rhombohedral Pd₆Cu (R-3, no. 148)
functional: HSE06
formation energy: -0.06 eV per atom

trigonal ZrN₂O₆F₂ (P-3m1, no. 164)
functional: SevenNet-0+D3(BJ) (machine-learned potential)
formation energy: -1.07 eV per atom

hexagonal HfW₂AlC₂ (P6₃/mmc, no. 194)
functional: LAK
remark: doubtful: it includes the strain energy of another functional's geometry
formation energy: -0.36 eV per atom

CoAgCu2Al6 (P3m1)
functional: r²SCAN+rVV10
formation energy: -0.23 eV per atom

monoclinic Ba₂Ni₂Sn (C2/c, no. 15)
functional: r²SCAN+rVV10
remark: doubtful: it includes the strain energy of another functional's geometry
formation energy: -0.20 eV per atom

TiTaFeNi (F-43m)
functional: PBEsol
formation energy: -0.25 eV per atom

tetragonal Ru₂VO₆ (P-42₁m, no. 113)
functional: r2SCAN
formation energy: -1.66 eV per atom

HfZr4C4N (I4/mmm)
functional: PBEsol
formation energy: -1.18 eV per atom

monoclinic NbWCu₂Al₄ (C2, no. 5)
functional: BEEF-vdW
formation energy: -0.10 eV per atom

triclinic Zn₂Si₂PSb₂As (P1, no. 1), P1 order with 50% unlike pairs
functional: rMS-RPBEl
remark: doubtful: it includes the strain energy of another functional's geometry
formation energy: -0.04 eV per atom

rhombohedral CaLaIr₃Rh (R-3m, no. 166)
functional: PBEsol
formation energy: -0.56 eV per atom

orthorhombic Co₂PdSiO₄ (Fmm2, no. 42)
functional: HSE06
formation energy: -1.70 eV per atom

CuSnOS (P4/nmm)
functional: MACE-MPA-0 (machine-learned potential)
remark: doubtful: it includes the strain energy of another functional's geometry
formation energy: -0.54 eV per atom

trigonal In₅GaSb₆ (P3m1, no. 156)
functional: optB88-vdW
remark: doubtful: it includes the strain energy of another functional's geometry
formation energy: -0.07 eV per atom

hexagonal BaCuBi (P6₃/mmc, no. 194)
functional: PBEsol
formation energy: -0.56 eV per atom

trigonal Ti₃WSe₃Te₅ (P3m1, no. 156)
functional: rev-vdW-DF2
formation energy: -0.61 eV per atom